| compound | space group | method | cell volume per atom [A^3/atom] |
|---|---|---|---|
| Ta5NbAs2P4 | #1 | PET-MAD-S 1.6 (machine-learned potential) | 16.3 |
| stannite Ag2CdSnSe4 | - | SevenNet-l3i5 (machine-learned potential) | 29.0 |
| CdPtIn | F-43m | r2SCAN meta-GGA | 21.8 |
| YCu3Al2 | #65 | OFR2 | 15.4 |